Calculated properties

## monoclinic Y2ZrO5 in #12, temperature: 300
r2SCAN meta-GGA results
lattice contribution to the thermal conductivity at 300 K, maximized over direction (Boltzmann equation, r2SCAN functional): 4.60 W/m-K
isotropic average of the lattice thermal conductivity tensor at 300 K without isotopic disorder (phonon Boltzmann equation, r2SCAN meta-GGA): 3.66 W/m-K
four-phonon scattering fraction for heat-carrying modes at 300 K from the Boltzmann transport equation with r2SCAN: 13.0 %
mean free path above which phonons carry half of the heat at 300 K (Boltzmann transport, r²SCAN): 23.2 nm
aa component of the lattice thermal conductivity tensor at 300 K (BTE with r2SCAN force constants): 3.47 W/m-K
b-axis lattice thermal conductivity at 300 K from the Boltzmann transport equation with r2SCAN: 4.60 W/m-K

## hexagonal Ba4Ta2O9(0001) slab in #174
r2SCAN meta-GGA results
surface energy σ: 0.90 J m⁻²

## Si2TeSe2 in Cc
r2SCAN's bands fitted to HSE06's (with spin-orbit coupling) results
HSE06 band gap of the underlying bands, including spin–orbit coupling: 1.96 eV

## SrMgIn2 in Cmcm, (010) surface
r2SCAN+rVV10 results
work function φ: 3.10 eV

## PbTi2O6 in P-31m, temperature: 300
r2SCAN meta-GGA results
κ_L along c at 300 K (r2SCAN-BTE): 6.55 W/m-K

## tetragonal GdRuPO in #129
r2SCAN meta-GGA results
incompressibility: 122 GPa

## orthorhombic Sr2Ga(100) slab in #62
DFT (PBEsol) results
surface energy σ: 0.53 J m⁻²

## Ni2SiO4 in Fd-3m
HSE06 hybrid DFT results
phonon mean-free-path at a normalised accumulated thermal conductivity of 0.5 at 300 K (Peierls–Boltzmann equation, HSE06): 115.9 nm
HSE06 four-phonon scattering fraction for heat-carrying modes at 300 K: 4 %

## Hg4SeS3 in P3221
HSE06 hybrid DFT results
calculated smallest direct band-gap energy E_g,dir: 2.05 eV

## B20 ruthenium monosilicide(111) slab
r2SCAN meta-GGA results
remark: may be polar
surface energy σ: 2.47 J m⁻²

## rhombohedral AlSiTe in #166
HSE06 hybrid DFT results
calculated smallest direct band-gap energy E_g,dir: 1.93 eV

## Ni2Bi3 in R-3c
r2SCAN, intrinsic part, bands filled at 300 K results
σ_SH (r2SCAN, spin ∥ spin current): 172 ħ/e S/cm
r2SCAN SHC: 518 ħ/e S/cm

## SiS in Pnma
r2SCAN meta-GGA results
V/N: 20.0 Å^3/atom

## orthorhombic Sc3CuO in #63
r2SCAN meta-GGA results
ΔE_f: -1.42 eV per atom

## delta′-SrSiO3 in P21/c
r2SCAN meta-GGA results
aa component of the lattice thermal conductivity tensor at 300 K (BTE with r2SCAN force constants): 2.39 W/m-K
b-axis lattice thermal conductivity at 300 K from the Boltzmann transport equation with r2SCAN: 2.22 W/m-K
κ_L along c at 300 K (r2SCAN-BTE): 2.29 W/m-K
mean free path above which phonons carry half of the heat at 300 K (Boltzmann transport, r²SCAN): 26.7 nm
isotropic average of the lattice thermal conductivity tensor at 300 K without isotopic disorder (phonon Boltzmann equation, r2SCAN meta-GGA): 2.21 W/m-K
four-phonon scattering fraction for heat-carrying modes at 300 K from the Boltzmann transport equation with r2SCAN: 11.7 %

## B3 aluminium arsenide
a thermal average over PBEsol's bands (fitted to HSE06's, with spin-orbit coupling) results
conductivity effective mass of holes from the HSE06 band structure: 0.576 m₀